Calculated properties

## diamond cubic Si, Co_Si defect, N↑ − N↓ equivalent to 1 μB at q = 0 and 2 μB at q = -1
HSE06 results
remark: may be a broken-symmetry spin state; from an extrapolated curve; such barriers missed their lab check, and real ones can be far lower
classical capture barrier from the configuration-coordinate curves (electron capture at charge 0): 0.49 eV
classical capture barrier from the configuration-coordinate curves (hole capture at charge -1): 0.43 eV

## wurtzite GaN, Hg_Ga defect, N↑ − N↓ equivalent to 2 μB at q = +1 and 1 μB at q = 0
HSE06 results
remark: such barriers missed their lab check, and real ones can be far lower
classical capture barrier from the configuration-coordinate curves (hole capture at charge 0): 0.01 eV
Marcus capture barrier (hole capture at charge 0): 0.02 eV

## monoclinic ZrO2, Te_O defect, O sublattice position coordinated by 4 Zr atoms, mean separation 2.21 Å, total spin magnetization 1 μB (charge state +5), 0 μB (charge state +4), metastable state of the +4 defect
HISS results
remark: it has rearranged away from the named sites; one charge is never the lowest (negative U); an unsure charge correction; the host also self-traps holes; such barriers missed their lab check, and real ones can be far lower
classical capture barrier from the configuration-coordinate curves (hole capture at charge +4): 0.22 eV
Marcus capture barrier (hole capture at charge +4): 0.14 eV

## beta-Si3N4, Bi_Si defect, μ_tot(q = 0) = 1 μB, μ_tot(q = -1) = 0 μB, q = 0 in a metastable atomic configuration
HISS results
remark: it has rearranged away from the named sites; one charge is never the lowest (negative U); such barriers missed their lab check, and real ones can be far lower
classical capture barrier from the configuration-coordinate curves (hole capture at charge -1): 0.50 eV
Marcus capture barrier (hole capture at charge -1): 0.39 eV

## low quartz (SiO2), C_Si defect, N↑ − N↓ equivalent to 1 μB at q = -1 and 0 μB at q = -2
HISS results
remark: it has rearranged away from the named sites; one charge is never the lowest (negative U); the same atoms are lower as another defect; such barriers missed their lab check, and real ones can be far lower
classical capture barrier from the configuration-coordinate curves (electron capture at charge -1): 0.25 eV
Marcus capture barrier (electron capture at charge -1): 0.23 eV

## hexagonal La2O3, Mn_La defect, μ_tot(q = +1) = 3 μB, μ_tot(q = 0) = 4 μB, q = 0 in a metastable atomic configuration
DD-r2SCAN results
remark: one charge is never the lowest (negative U); the host also self-traps holes; from an extrapolated curve; such barriers missed their lab check, and real ones can be far lower
classical capture barrier from the configuration-coordinate curves (hole capture at charge 0): 0.06 eV

## diamond (C), V_C defect, N↑ − N↓ equivalent to 1 μB at q = +1 and 0 μB at q = 0
HISS results
remark: the spin is unsure; may be a broken-symmetry spin state; such barriers missed their lab check, and real ones can be far lower
classical capture barrier from the configuration-coordinate curves (hole capture at charge 0): 0.78 eV
Marcus capture barrier (hole capture at charge 0): 0.79 eV

## InGaZnO4 (P2/m), Al on Zn's site next to a vacancy of O, with its cations ordered, on the O site with 2 Ga + 2 Zn neighbours at a mean 2.03 Å, net spin 1 μB at charge +2 and 0 μB at charge +1, in a metastable form at charge +2
HSE06 results
remark: one charge is never the lowest (negative U); the pair isn't bound at some charges; from an extrapolated curve; such barriers missed their lab check, and real ones can be far lower
classical capture barrier from the configuration-coordinate curves (electron capture at charge +2): 0.02 eV

## 2H-AlN, Hg_Al defect, N↑ − N↓ equivalent to 2 μB at q = +1 and 1 μB at q = 0
HSE06 results
remark: from an extrapolated curve; such barriers missed their lab check, and real ones can be far lower
classical capture barrier from the configuration-coordinate curves (hole capture at charge 0): 0.00 eV

## monoclinic HfO2 (P21/c), Sr_Hf defect, μ_tot(q = 0) = 0 μB, μ_tot(q = -1) = 1 μB, q = 0 in a metastable atomic configuration
DD-r2SCAN results
remark: one charge is never the lowest (negative U); the host also self-traps holes; such barriers missed their lab check, and real ones can be far lower
classical capture barrier from the configuration-coordinate curves (hole capture at charge -1): 0.21 eV

## 4H-SiC, S_Si defect, k configuration on the Si sublattice, M(q = -1) = 1 μ_B, M(q = -2) = 0 μ_B
HSE06 results
remark: such barriers missed their lab check, and real ones can be far lower
classical capture barrier from the configuration-coordinate curves (electron capture at charge -1): 0.07 eV
Marcus capture barrier (electron capture at charge -1): 0.07 eV

## alpha-Al2O3, P_O defect, μ_tot(q = +3) = 0 μB, μ_tot(q = +2) = 1 μB, q = +2 in a metastable atomic configuration
DD-r2SCAN results
remark: it has rearranged away from the named sites; one charge is never the lowest (negative U); one vibration describes it poorly; from an extrapolated curve; such barriers missed their lab check, and real ones can be far lower
classical capture barrier from the configuration-coordinate curves (electron capture at charge +3): 2.16 eV

## monoclinic ZrHfO4 (Pc), V_O defect, O site, CN = 2 Hf + 1 Zr, ⟨d⟩ = 2.11 Å, M = 0 μB (q = +2) and 1 μB (q = +1)
HSE06 results
remark: the host also self-traps holes; such barriers missed their lab check, and real ones can be far lower
classical capture barrier from the configuration-coordinate curves (hole capture at charge +1): 1.75 eV
Marcus capture barrier (hole capture at charge +1): 1.44 eV

## monoclinic Ga2O3, Li_Ga defect, Ga sublattice position coordinated by 4 O atoms, mean separation 1.84 Å, total spin magnetization 3 μB (charge state +1), 2 μB (charge state 0), metastable state of the 0 defect
HISS results
remark: the spin is unsure; from an extrapolated curve; such barriers missed their lab check, and real ones can be far lower
classical capture barrier from the configuration-coordinate curves (electron capture at charge +1): 0.95 eV

## zinc-blende SiGe (F-43m), Hg on Si's site, an ordered alloy, net spin 2 μB at charge 0 and 1 μB at charge -1
r2SCAN results
remark: the spin is unsure; the carrier changes its orbital on the way; from an extrapolated curve; such barriers missed their lab check, and real ones can be far lower
classical capture barrier from the configuration-coordinate curves (electron capture at charge 0): 0.93 eV
classical capture barrier from the configuration-coordinate curves (hole capture at charge -1): 0.33 eV

## diamond-cubic Ge, O_Ge defect, N↑ − N↓ equivalent to 1 μB at q = -1 and 0 μB at q = -2
r2SCAN results
remark: it has rearranged away from the named sites; such barriers missed their lab check, and real ones can be far lower
classical capture barrier from the configuration-coordinate curves (electron capture at charge -1): 0.02 eV
Marcus capture barrier (electron capture at charge -1): 0.02 eV
Marcus capture barrier (hole capture at charge -2): 0.24 eV